| Formula | Symmetry | observed | Method | Remark | E_f [eV per atom] |
|---|---|---|---|---|---|
| NbPt₃S₄Se₄ | P3m1 | - | r2SCAN | doubtful: it includes the strain energy of another functional's geometry | -0.22 |
| Mo₃S₈Zr | Pmm2 | - | LDA | doubtful: it includes the strain energy of another functional's geometry | -1.11 |
| Li2GeMoSe6 | R-3 | - | LAK | doubtful: it includes the strain energy of another functional's geometry | -0.33 |
| AlC₄CrTi₆ | P-6m2 | - | PBE | - | -0.66 |
| O₂SnZn | Imma | - | PBE+D3(BJ) | - | -1.18 |
| Al₂CdO₆Zn₂ | R3m | - | r2SCAN | doubtful: it includes the strain energy of another functional's geometry | -2.18 |
| Cl₃HRb₄ | P4/mmm | - | PET-MAD-S 1.6 (machine-learned potential) | - | -1.73 |
| ordered Sc₀.₂₅In₀.₇₅N | Cm | - | SevenNet-l3i5 (machine-learned potential) | - | -0.36 |
| NbO₄Sc | P-4m2 | - | LAK | - | -3.22 |
| GeSi₁₁ | R3 | - | r2SCAN | - | 0.02 |
| O₆Sc₂SrTi | P4/mmm | - | PBEsol | - | -2.61 |
| HoNiSi | Pnma | - | PBE | - | -0.83 |
| TiNb3 | P2/m | - | MACE-MPA-0 (machine-learned potential) | - | 0.01 |
| AgCuIn₂Ni₂ | Amm2 | - | r2SCAN | doubtful: it includes the strain energy of another functional's geometry | 0.00 |
| PtSe₂ | Pa-3 | - | r2SCAN+rVV10 | doubtful: it includes the strain energy of another functional's geometry | -0.23 |
| ordered Hf₀.₂₅Zr₀.₇₅Se₂ | P-4m2 | - | SevenNet-0 (machine-learned potential) | - | -1.17 |
| B₄Re | Immm | - | PBE | - | -0.07 |
| O₂Sn | I4/mmm | O2Sn (tetragonal, P42/mnm): formation enthalpy -581 kJ/mol, or -2.01 eV/atom (293 K) | r2SCAN | - | -1.36 |
| Cd3Be3S5Se | Cm | - | PET-OMat-S (machine-learned potential) | - | -0.70 |
| ordered Ta₀.₂Nb₀.₈P | P-6m2 | - | r2SCAN | doubtful | -1.08 |
| ordered Na₀.₅K₀.₅Cl | R-3m | - | PBE | - | -1.89 |
| B₁₀CoEu₂ | Pbam | - | PBE+U | - | -0.39 |
| B₄Mo | Immm | - | revTPSS | doubtful: it includes the strain energy of another functional's geometry | -0.19 |
| ordered W₀.₅Mo₀.₅Te₂ | Pm | - | r2SCAN+rVV10+SOC | doubtful: it includes the strain energy of another functional's geometry | -0.17 |
| Fe₃Si | Pm-3m | Fe3Si (Fm-3m): formation enthalpy -93.8 kJ/mol (298 K) | PBE | - | -0.26 |
| S₂Zr | Fm-3m | S2Zr (P-3m1): formation enthalpy -138 kcal/mol, or -1.99 eV/atom (298 K) | WC | - | -1.37 |
| AlF₉Mn₂ | C2/c | - | PBE+U | - | -3.13 |
| HgSSeZn | P4/mmm | - | r2SCAN | - | -0.26 |
| AlPtRuTi | P4mm | - | PBEsol | - | -0.88 |
| CHfN₂Ti₂ | I4/mmm | - | RPBE | doubtful: it includes the strain energy of another functional's geometry | -1.28 |
| Br₂P₂VW | P-6m2 | - | PBE | doubtful: it includes the strain energy of another functional's geometry | -0.21 |
| HfNbO₈Zr₂ | P-4m2 | - | SevenNet-0 (machine-learned potential) | - | -3.12 |